AsNiRh(111) (P4/nmm, no. 129) by PET-MAD → adsorption energy of whole N2 by a learned potential, which relaxed the structures -0.31 eV
Zr5Sn3S (P63/mcm), (11-22) surface by PET-MAD → adsorption energy of whole N2 by a learned potential, which relaxed the structures -2.24 eV